Calculations on Al on Zr's site next to Cl on O's site in monoclinic ZrO2 (space group P21/c) (charge -1, spin 1/2, on the O site with 3 Zr at a mean 2.09 Å, about C1 symmetry, nucleus: Zr with 7 O at 2.03 to 2.33 Å, 3.96 Å from the atom with the most spin) with DFT-HSE06 (remark: hardly checked against measurements for such a metal; the orbital term is left out, and may be large; the isotropic part lacks core polarization) yield an axial ⁹¹Zr hyperfine coupling b (A∥ = a + 2b) of 0.78 MHz.
Calculations on substitutional aluminum on the hafnium site paired with substitutional tantalum on the hafnium site in HfZrO₄ (space group Pc, No. 7) (polar orthorhombic phase, Hf and Zr in alternate (001) planes, charge -1, spin 1/2, about C1 symmetry, nucleus: Zr with 7 O at 2.08 to 2.29 Å, 3.39 Å from the atom with the most spin) with DFT-HSE06 (remark: hardly checked against measurements for such a metal; the isotropic part lacks core polarization) yield an axial ⁹¹Zr hyperfine coupling b (A∥ = a + 2b) of 0.62 MHz.